{"formula": "chd adsorbed on Ir(111) precovered with 1.9 (MeCp) per nm²", "case": "1.61 nm² cell, chd: 1,3-cyclohexadiene", "xc": "rev-vdW-DF2", "smallest bond length between C of the adsorbate and Ir of the surface [Å]": 2.14, "maximum C–C bond distance in the adsorbate [Å]": 1.53}